DFT results

PbTc(PO₄)₂ (space group C2/m) | r2SCAN shifted to the HSE06 gap | energy at which direct absorption first reaches 1 per micrometre 3.56 eV | theoretical optical absorption onset relative to Eg 0.28 eV | energy at which direct absorption first reaches 10 per micrometre 3.90 eV | direct contribution to the absorption coefficient at 589 nm 0.00 per μm | photovoltaic efficiency limit of a 0.5 μm film from direct optical transitions 1.1 %
Cs₂K₂TiO₄ (space group I4̄2m) | r2SCAN+rVV10 shifted to the HSE06 gap | energy at which direct absorption first reaches 1 per micrometre 5.06 eV | theoretical optical absorption onset relative to Eg 0.79 eV | energy at which direct absorption first reaches 10 per micrometre 5.77 eV | direct contribution to the absorption coefficient at 589 nm 0.00 per μm | photovoltaic efficiency limit of a 0.5 μm film from direct optical transitions 0.0 %
Ba₆Bi₂Al₁₂O₂₇ (space group R3) | r2SCAN shifted to the HSE06 gap + spin-orbit coupling | energy at which direct absorption first reaches 1 per micrometre 4.55 eV | theoretical optical absorption onset relative to Eg 0.41 eV | energy at which direct absorption first reaches 10 per micrometre 4.67 eV | direct contribution to the absorption coefficient at 589 nm 0.00 per μm | photovoltaic efficiency limit of a 0.5 μm film from direct optical transitions 0.0 %
Bi₃TaO₇ (space group P1̄) | r2SCAN shifted to the HSE06 gap + spin-orbit coupling | energy at which direct absorption first reaches 1 per micrometre 3.54 eV | theoretical optical absorption onset relative to Eg 0.17 eV | energy at which direct absorption first reaches 10 per micrometre 3.92 eV | direct contribution to the absorption coefficient at 589 nm 0.00 per μm | photovoltaic efficiency limit of a 0.5 μm film from direct optical transitions 1.2 %
KNaPb2F6 (space group P21/c) | r2SCAN shifted to the HSE06 gap | energy at which direct absorption first reaches 1 per micrometre 5.92 eV | theoretical optical absorption onset relative to Eg 0.97 eV | energy at which direct absorption first reaches 10 per micrometre 6.08 eV | direct contribution to the absorption coefficient at 589 nm 0.00 per μm | photovoltaic efficiency limit of a 0.5 μm film from direct optical transitions 0.0 %
C₇H₆ClNO₄S (space group P1̄) | r2SCAN+rVV10 shifted to the HSE06 gap | energy at which direct absorption first reaches 1 per micrometre 3.88 eV | theoretical optical absorption onset relative to Eg 0.09 eV | energy at which direct absorption first reaches 10 per micrometre 3.95 eV | direct contribution to the absorption coefficient at 589 nm 0.00 per μm | photovoltaic efficiency limit of a 0.5 μm film from direct optical transitions 0.1 %
KNOF₂ (space group Pnma) | r2SCAN shifted to the HSE06 gap | energy at which direct absorption first reaches 1 per micrometre 5.14 eV | theoretical optical absorption onset relative to Eg 0.04 eV | energy at which direct absorption first reaches 10 per micrometre 5.17 eV | direct contribution to the absorption coefficient at 589 nm 0.00 per μm | photovoltaic efficiency limit of a 0.5 μm film from direct optical transitions 0.0 %
GeVO₄ (space group I4₁md) | r2SCAN+U shifted to the HSE06 gap | energy at which direct absorption first reaches 1 per micrometre 3.05 eV | theoretical optical absorption onset relative to Eg 0.21 eV | energy at which direct absorption first reaches 10 per micrometre 3.74 eV | direct contribution to the absorption coefficient at 589 nm 0.00 per μm | photovoltaic efficiency limit of a 0.5 μm film from direct optical transitions 4.6 %
CsRbNpF₆ (space group P3̄1c) | r2SCAN shifted to the HSE06 gap | energy at which direct absorption first reaches 1 per micrometre 7.83 eV | theoretical optical absorption onset relative to Eg 3.64 eV | energy at which direct absorption first reaches 10 per micrometre 8.07 eV | direct contribution to the absorption coefficient at 589 nm 0.00 per μm | photovoltaic efficiency limit of a 0.5 μm film from direct optical transitions 0.0 %
C₁₈H₂₆N₄O₁₂Zn (space group P1̄) | r2SCAN+rVV10 shifted to the HSE06 gap | energy at which direct absorption first reaches 1 per micrometre 4.78 eV | theoretical optical absorption onset relative to Eg 0.32 eV | energy at which direct absorption first reaches 10 per micrometre 4.83 eV | direct contribution to the absorption coefficient at 589 nm 0.00 per μm | photovoltaic efficiency limit of a 0.5 μm film from direct optical transitions 0.0 %
C₈H₁₀ (space group P2₁/c) | r2SCAN+rVV10 shifted to the HSE06 gap | energy at which direct absorption first reaches 1 per micrometre 5.27 eV | theoretical optical absorption onset relative to Eg 0.03 eV | energy at which direct absorption first reaches 10 per micrometre 5.35 eV | direct contribution to the absorption coefficient at 589 nm 0.00 per μm | photovoltaic efficiency limit of a 0.5 μm film from direct optical transitions 0.0 %
Cs₂ThBr₈ (space group C2/m) | r2SCAN+rVV10 shifted to the HSE06 gap | energy at which direct absorption first reaches 1 per micrometre 3.80 eV | theoretical optical absorption onset relative to Eg 0.55 eV | energy at which direct absorption first reaches 10 per micrometre 3.83 eV | direct contribution to the absorption coefficient at 589 nm 0.00 per μm | photovoltaic efficiency limit of a 0.5 μm film from direct optical transitions 0.5 %
ZnNiAs₂O₇ (space group P2₁/c) | r2SCAN+U shifted to the HSE06 gap | energy at which direct absorption first reaches 1 per micrometre 4.65 eV | theoretical optical absorption onset relative to Eg 0.49 eV | energy at which direct absorption first reaches 10 per micrometre 5.51 eV | direct contribution to the absorption coefficient at 589 nm 0.00 per μm | photovoltaic efficiency limit of a 0.5 μm film from direct optical transitions 0.0 %
C6H9BrN4O (space group P-1) | r2SCAN+rVV10 shifted to the HSE06 gap | energy at which direct absorption first reaches 1 per micrometre 4.39 eV | theoretical optical absorption onset relative to Eg 0.03 eV | energy at which direct absorption first reaches 10 per micrometre 5.23 eV | direct contribution to the absorption coefficient at 589 nm 0.00 per μm | photovoltaic efficiency limit of a 0.5 μm film from direct optical transitions 0.0 %
SrAg₂SnF₈ (space group P2/m) | r2SCAN shifted to the HSE06 gap | energy at which direct absorption first reaches 1 per micrometre 4.11 eV | theoretical optical absorption onset relative to Eg 0.83 eV | energy at which direct absorption first reaches 10 per micrometre 7.15 eV | direct contribution to the absorption coefficient at 589 nm 0.00 per μm | photovoltaic efficiency limit of a 0.5 μm film from direct optical transitions 0.4 %
SrCrSeO₆ (space group C2) | r2SCAN shifted to the HSE06 gap | energy at which direct absorption first reaches 1 per micrometre 2.88 eV | theoretical optical absorption onset relative to Eg 0.00 eV | energy at which direct absorption first reaches 10 per micrometre 4.23 eV | direct contribution to the absorption coefficient at 589 nm 0.00 per μm | photovoltaic efficiency limit of a 0.5 μm film from direct optical transitions 4.6 %
KPrGeS₄ (space group P2₁) | r2SCAN+rVV10 shifted to the HSE06 gap (remark: 4f levels left out) | energy at which direct absorption first reaches 1 per micrometre 3.65 eV | theoretical optical absorption onset relative to Eg 0.35 eV | energy at which direct absorption first reaches 10 per micrometre 4.16 eV | direct contribution to the absorption coefficient at 589 nm 0.00 per μm | photovoltaic efficiency limit of a 0.5 μm film from direct optical transitions 0.9 %
C₈H₄O₄Zn (space group P2₁/c) | r2SCAN+rVV10 shifted to the HSE06 gap | energy at which direct absorption first reaches 1 per micrometre 4.76 eV | theoretical optical absorption onset relative to Eg 0.00 eV | energy at which direct absorption first reaches 10 per micrometre 4.98 eV | direct contribution to the absorption coefficient at 589 nm 0.00 per μm | photovoltaic efficiency limit of a 0.5 μm film from direct optical transitions 0.0 %
SrDy₂Al₂O₇ (space group I4/mmm) | r2SCAN shifted to the HSE06 gap (remark: 4f levels left out) | energy at which direct absorption first reaches 1 per micrometre 6.67 eV | theoretical optical absorption onset relative to Eg 1.15 eV | energy at which direct absorption first reaches 10 per micrometre 7.11 eV | direct contribution to the absorption coefficient at 589 nm 0.00 per μm | photovoltaic efficiency limit of a 0.5 μm film from direct optical transitions 0.0 %
Ruddlesden–Popper Li₂CaTa₂O₇ (space group Pnma) | r2SCAN shifted to the HSE06 gap | energy at which direct absorption first reaches 1 per micrometre 4.89 eV | theoretical optical absorption onset relative to Eg 0.33 eV | energy at which direct absorption first reaches 10 per micrometre 5.50 eV | direct contribution to the absorption coefficient at 589 nm 0.00 per μm | photovoltaic efficiency limit of a 0.5 μm film from direct optical transitions 0.0 %
Ni(BrO₄)₂·6H₂O (space group P3̄) | r2SCAN+rVV10 shifted to the HSE06 gap | energy at which direct absorption first reaches 1 per micrometre 6.05 eV | theoretical optical absorption onset relative to Eg 0.90 eV | energy at which direct absorption first reaches 10 per micrometre 7.30 eV | direct contribution to the absorption coefficient at 589 nm 0.00 per μm | photovoltaic efficiency limit of a 0.5 μm film from direct optical transitions 0.0 %
BaIn₂Se₄ (space group Cccm) | r2SCAN+rVV10 shifted to the HSE06 gap | energy at which direct absorption first reaches 1 per micrometre 2.87 eV | theoretical optical absorption onset relative to Eg 0.05 eV | energy at which direct absorption first reaches 10 per micrometre 3.43 eV | direct contribution to the absorption coefficient at 589 nm 0.00 per μm | photovoltaic efficiency limit of a 0.5 μm film from direct optical transitions 5.9 %
La₂B₈O₁₅ (space group P2/c) | r2SCAN shifted to the HSE06 gap | energy at which direct absorption first reaches 1 per micrometre 7.15 eV | theoretical optical absorption onset relative to Eg 0.03 eV | energy at which direct absorption first reaches 10 per micrometre 7.61 eV | direct contribution to the absorption coefficient at 589 nm 0.00 per μm | photovoltaic efficiency limit of a 0.5 μm film from direct optical transitions 0.0 %
LiSrNpO₅ (space group C2/c) | r2SCAN shifted to the HSE06 gap + spin-orbit coupling | energy at which direct absorption first reaches 1 per micrometre 2.93 eV | theoretical optical absorption onset relative to Eg 0.14 eV | energy at which direct absorption first reaches 10 per micrometre 3.85 eV | direct contribution to the absorption coefficient at 589 nm 0.00 per μm | photovoltaic efficiency limit of a 0.5 μm film from direct optical transitions 5.4 %